Simulation summary

At the r²SCAN+rVV10 level, orthorhombic NbOF3 (space group Cmcm, #63) (at 300 K) shows a phonon frequency at 50% of cumulative κ_lat (grain size 100 nm) of 104 cm^-1 and a phonon frequency at 90% of cumulative κ_lat (grain size 100 nm) of 443 cm^-1.
According to r²SCAN+U, orthorhombic Co2Sr3O5Cl2 (space group Imm2, #44) has a maximum phonon wavenumber of 729 cm^-1, a highest zone-center longitudinal optical phonon frequency of 722 cm^-1, an average phonon frequency ⟨ω⟩ of 250 cm^-1, a Debye temperature from the mean phonon frequency of 479 K, a width of the largest phonon bandgap of 60 cm^-1 and a vibrational zero-point energy of 46.4 meV per atom.